formula & symmetry & functional & density of states within about 0.2 eV of the Fermi level [states/eV per atom] \\
\hline
TiWSi4 & F222, orthorhombic & DFT-r2SCAN & 0.290 \\